interstitial hydrogen near the interface between amorphous SiO2 and amorphous InGaZnO4 in model 2, 3.5 Å into the amorphous InGaZnO4 from interface 2, bonded to 1 O at charge +1, bonded to 1 Ga + 1 In at charge -1
functional: DFT (r2SCAN)
remark: one site in one model; shallow levels aren't counted; its depth differs with its charge
stable charge state q for any E_F in the a-InGaZnO4 gap: 1 e

elementary step *RuO(Me-amd) → *RuO + *Me-amd on Ru(10-11), Me-amd: N,N'-dimethylacetamidinate
functional: r2SCAN+rVV10//rev-vdW-DF2
remark: this method puts whole depositions too far uphill
reaction energy for separately adsorbed reactants and products: -0.05 eV

TiC(100) (clean surface), reaction MoCl5 → MoCl4* + Cl*, 1.21 nm² cell, gas at 10 Pa
functional: transition-state theory on optB88-vdW//r2SCAN+rVV10
remark: r2SCAN+rVV10 missed its lab check on sticking probabilities; the product can fall back, so it assumes a further step that takes 1 s
log10 of the net turnover frequency in s⁻¹ at 150 °C, neglecting competing reactions: 1.3
log10 of the net turnover frequency in s⁻¹ at 250 °C, neglecting competing reactions: 2.8
log10 of the net turnover frequency in s⁻¹ at 350 °C, neglecting competing reactions: 2.5
log10 of the net turnover frequency in s⁻¹ at 450 °C, neglecting competing reactions: 2.2

gas-phase dissociative electron attachment e⁻ + SiH2(OMe2) → SiH(OMe2) + H⁻
functional: CCSD(T)//ωB97X-D3(BJ)
remark: not checked against measurements
thermodynamic threshold energy at 0 K: 2.59 eV